Simulation summary

With HSE06 on r2SCAN geometries, we obtain for Si3Ge (P-4m2) with Bi on 4.17% of the Si sites (1.5×10²¹ cm⁻³) (ordered alloy, periodic array of neutral dopants, site beside 2 Si and 2 Ge, at the undoped r2SCAN lattice, site symmetry mm2, no spin-orbit coupling) (remark: this method missed its lab check; another form is close in energy, and other methods may prefer it; the sampled k-points may miss some valleys) an optical effective mass (undoped host with as many electrons in jellium) of 0.438 m_e and a unscreened plasma energy (undoped host with as many electrons in jellium) of 2.18 eV.
Calculations on the loss of Cl⁻ from SF₄Cl on gas-phase electron attachment to leave neutral SF₄ with PBE0-D3(BJ)//ωB97X-D3(BJ) (remark: not checked against measurements) yield a thermochemical threshold energy at 0 K of -3.10 eV.
Calculations on the (201) surface plane of CoSi in P2₁3 (outer planes as cut: Si/Si/Si/Si at depths of 0.0/0.3/0.6/0.9 Å) with r2SCAN+rVV10//rev-vdW-DF2 (remark: not checked against measurements) yield a surface energy (at mid-range chemical potentials) of 2.66 J/m².
With r2SCAN, we obtain for 4H-SiC (P63mc) with N on 2.78% of the C sites (1.3×10²¹ cm⁻³) (periodic array of neutral dopants, site beside 4 Si (hexagonal), at the undoped r2SCAN lattice, site symmetry 3m) (remark: not checked against measurements; another form is close in energy, and other methods may prefer it) a mean nearest-neighbor distance of N of 1.914 Å, a shortest nearest-neighbor distance of N of 1.913 Å, a longest nearest-neighbor distance of N of 1.917 Å, a displacement of N from the lattice site of 0.00 Å, a mean nearest-neighbor distance of the replaced atom in the undoped host of 1.886 Å and a mean linear lattice strain if the cell were freed of -0.094 %.
Calculations on ZrO₂ in the tetragonal P42/nmc structure with Be replacing 9.38% of the cations, charge-balanced by vacancies on 4.69% of the O sites (zero external stress, random alloy modelled by one Zr₂₉Be₃O₆₁ SQS) with LDA (remark: not checked against measurements; the tetragonal cell is distorted, and is tetragonal only on average) yield a shortest edge of the pseudocubic cell of 5.032 Å, a middle edge of the pseudocubic cell of 5.058 Å and a longest edge of the pseudocubic cell of 5.076 Å.
With r2SCAN+rVV10, we obtain for one triplet O2 molecule in HfSiO₄ glass (remark: not checked against measurements; a learned potential made the glass; the search can miss sites where the gas takes an electron or reacts; in some cells the energy may include a settling of the glass) a barrier to permeation (highest point of the easiest path through the glass, relative to the free gas, median over 5 cells) of 1.29 eV, a barrier to permeation with zero-point energy (highest point of the easiest path through the glass, relative to the free gas, median over 5 cells) of 1.35 eV, a barrier to diffusion (highest point of the easiest path through the glass, relative to the lowest site, median over 5 cells) of 1.49 eV and a barrier to diffusion with zero-point energy (highest point of the easiest path through the glass, relative to the lowest site, median over 5 cells) of 1.51 eV.
Calculations on rocksalt MgO with 1 Mg replaced by Be in a supercell of 16 formula units (Cm-symmetry film with +2% equibiaxial strain in the (001) plane) with r2SCAN+rVV10 (remark: not checked against measurements) yield a mean bond length of Mg of 2.102 Å, a shortest bond of Mg of 2.015 Å, an effective coordination number of Mg of 5.9, a largest displacement of Mg from its ideal site of 0.10 Å, a mean bond length of Be of 1.659 Å and a shortest bond of Be of 1.657 Å.
Calculations on Zr randomly substituted for Al in ZrAl₃ in I4/mmm (tetragonal D0_23, overall defect site fraction 2.9/100, or 4% on the aluminum sublattice) with LDA on PBEsol geometries yield a density of states at the Fermi level of 0.34 states/(eV atom).
Calculations on a single Co adatom on Co(0001) (unreacted with the surface) with RPBE (remark: the same calculation in r2SCAN+rVV10 missed its lab check) yield a binding energy against the free atom (positive if bound) of 3.36 eV.
With r2SCAN + Landauer transport, we obtain for the hcp Ru(0001) / Mo-terminated W5Si3-type Mo5Si3(110) junction (stack given from the bottom upwards, 16:3 matched surface cells, coherency strain up to 1.3%, azimuthal misorientation 9° between successive crystals' close-packed rows) (remark: this method missed its lab check on sharp joins of pure metals; an idealized interface; may not be converged; a lower structure may exist) a specific resistance of 2.06 fΩ m², a mean electron reflection probability (incident from the lower Ru) of 82.8 %, a mean electron reflection probability (incident from the upper Mo5Si3) of 37.1 % and a Landauer conductance per area of 0.2906 ×10¹⁵ S/m².
Calculations on the gas-phase dissociative ionization e⁻ + InH3(py) → InH3⁺ (as loosely held pieces) + pyridine + 2 e⁻ (py: pyridine) with CCSD(T)//ωB97X-D3(BJ) (remark: not checked against measurements) yield a thermochemical threshold energy at 0 K of 10.48 eV.
With RPBE-D3//r2SCAN+rVV10, we obtain for atomic O adsorbed on Ge(100)-(2×1), with one SH and one H on each dimer, and every SH on the same side of the row (coverage 0.78 per nm²) (remark: not checked against measurements; a bond of the surface opens) an adsorption energy (negative if bound) of -5.16 eV and an adsorption energy (against half a free O2 molecule) of -2.27 eV.